## Hg2Cd2MgTe5 in R3m, rhombohedral, (0001) in-plane biaxial strain of +1%
PET-OMat-S+D3(BJ) (machine-learned potential) results
E_strain: 1.428 meV atom⁻¹
direction-averaged in-plane stress σ_ip (positive for tension): 0.670 GPa

## B1 CdSe, (001) in-plane biaxial strain of +2%, no out-of-plane cell relaxation
r²SCAN results
density of states within about 0.2 eV of the Fermi energy: 0.181 states/eV per atom
average Fermi velocity: 3.016 10⁵ m/s
E_strain: 7.778 meV atom⁻¹
direction-averaged in-plane stress σ_ip (positive for tension): 2.880 GPa

## MgSrBaSb2 in Cmc21, orthorhombic
MACE-MPA-0 (machine-learned potential) results
bulk modulus B_0: 27 GPa

## Sn2Cu2Pd in P-6m2, hexagonal
PET-MAD-S 1.6 (machine-learned potential) results
bulk modulus B_0: 102 GPa

## CuRh2Si2 in P4/mbm, tetragonal
GGA-PBEsol results
remark: without LO-TO splitting
highest phonon wavenumber at q = 0 (without LO–TO splitting): 487 cm^-1

## Ta2CN in Cmc21, orthorhombic
r²SCAN results
formation energy from the elements: -0.84 eV atom⁻¹

## Bi2FeBa3O9 in P-3m1, trigonal, +2.25% shear, axes [11-20] and [1-100]
r²SCAN results
lowest q = 0 optical phonon frequency ν_opt (minus sign if imaginary): 72.60 cm^-1

## Sr2SSe in R3m
WC results
theoretical lowest direct bandgap: 2.792 eV